Calculated properties

When the reaction Mg* + GaCl3(g) → [1 Ga in Mg's place, with 1 Cl adsorbed]* + MgCl2(g) at a top Mg atom (originally bonded to 5 O) on bare MgO(100) surface (1.41 nm^2 surface supercell) is calculated with r²SCAN+rVV10 (remark: not checked against measurements), the reaction energy of the conversion is 0.36 eV.

We ran HSE06-D3(BJ)//r²SCAN+rVV10 on the reaction Y* + BF3(g) → [1 B in Y's place]* + YF3(g) at a top Y atom (originally bonded to 5 O) on clean bixbyite Y$_{2}$O$_{3}$(111) (1.94 nm^2 surface supercell) (remark: not checked against measurements) and found that its reaction energy of the conversion is 2.72 eV.